Computed values

| compound | functional | length of the breaking C-H bond in the transition state [Å] | TS imaginary mode frequency with a frozen slab (absolute value) [cm^-1] | net QTAIM charge on the adsorbate in the transition state [e] | ΔZPE‡ (forward) [eV] |
|---|---|---|---|---|---|
| cyclo[CH2CH2CH2CH2CH2]* → cyclo[CH2CH2CH2CH2CH]* + H* on Mo(321) | rev-vdW-DF2 | 1.42 | 792 | -0.32 | -0.19 |
| bond scission of adsorbed CH3CH(CH3)CH2CH(CH3)CH3 that gives CH3CH(CH3)CH2C(CH3)CH3* and H* on ruthenium (10-11) | rev-vdW-DF2 | 1.54 | 927 | -0.12 | -0.17 |